compound; space group; case; theory; remark; result
TiNbRu2; P4/mmm; (110) surface, 10.8 Å film; r2SCAN meta-GGA; doubtful; density of states within about 0.2 eV of the Fermi level 0.657 states/eV per atom
ScHfPt4Al2; P-6m2; Nb-on-Hf substitution (Nb_Hf), substituted fraction x = 1/4; DFT (PBEsol); doubtful; substitution energy 1.40 eV